First-principles data

r2SCAN on r2SCAN+rVV10 geometries run on aminated monoclinic HfO2(001), with 3.8 bridging NH2 and 3.8 bridging OH per nm², Cl atom (bonded to B, and to Hf of the surface; accepting an H bond from N) of intact adsorbed BCl3, coverage 0.95 per nm² (remark: the surface is metastable, as it has a lower form) finished: ground-state QTAIM charge of Cl = -0.69 e, Bader charge on Cl in the core-hole state, including the charge of the hole = 0.03 e, gain in QTAIM electron population of the adsorbate due to the core hole (exaggerates the charge transfer) = 0.17